When Sc5Tl4 [P6_3/mcm, no. 193] is calculated with r2SCAN (remark: the magnetic order is undecided), the magnetic moment is 0.10 μB/atom. When ZrNiSb [Pnma, no. 62] (compare: mixture) is calculated with BEEF-vdW against the same mixture relaxed again, the energy in BEEF-vdW above the mixture of its competing phases is 14 meV per atom. We ran r2SCAN on C14 Laves phase ScTc2 and found that its magnetic moment is 0.00 μB/atom. When FeAs2S4 [Pnma, no. 62] is calculated with r2SCAN, the shear modulus is 18 GPa and the Young's modulus is 44 GPa. We ran r2SCAN on Fe6BP [P2_1/m, no. 11] and found that its magnetic moment is 1.79 μB/atom. We ran PBEsol on Ca2PdGe3 [P6/mmm, no. 191] and found that its resistivity at 300 K is 32.7 μΩ cm. When Cu7Ga [Fm-3m] is calculated with r²SCAN, from the optical spectrum, the plasma energy of the free electrons is 7.77 eV. When CuCd2GaS4 [I-42m, no. 121] is calculated with HSE06, the magnetic moment is 0.00 μB/atom. When PbSnSe2 [R-3m, no. 166] is calculated with r²SCAN+rVV10, the formation energy is -0.55 eV/atom. We ran r²SCAN+rVV10 on Tl3S2 [Pm, no. 6] and found that its volume is 29.1 Å³/atom. When double perovskite La2MgPtO6 is calculated with r2SCAN, the lattice thermal conductivity in its best direction at 300 K by the Boltzmann equation in r2SCAN is 5.52 W/(m K). When In2AlP3 [I-4m2, no. 119] is calculated with r2SCAN, the formation energy is -0.48 eV/atom. We ran r2SCAN on Zr6C5 [C2/m, no. 12] and found that its plasma energy in r2SCAN is 3.55 eV, its resistivity at 300 K of a square wire 8 nm wide in r2SCAN is 34.0 μΩ cm, its phonon-limited resistivity at 77 K by Ziman's formula in r2SCAN is 1.22 μΩ cm, its Drude lifetime of the electrons at 300 K in r2SCAN is 18.9 fs, its rise of the phonon-limited resistivity with temperature at 300 K in r2SCAN is 0.493 % per K and its ratio of the highest to the lowest resistivity by direction in r2SCAN is 1.42. We ran HSE06 with independent particles, at long wavelengths on Ca2VO4 [Fd-3m, no. 227] and found that its long-wave birefringence by independent particles on HSE06's bands is 0.005 and its long-wave refractive index by independent particles on HSE06's bands is 1.89. We ran r2SCAN on a (210)-oriented surface of Zr3Si [P4_2/n, no. 86] and found that its surface energy is 1.96 J/m2. We ran r²SCAN+rVV10 on Rb2ZrTe3 [P2_1/c, no. 14] and found that its lattice thermal conductivity in its best direction at 300 K by the Boltzmann equation in r2SCAN is 0.61 W/(m K).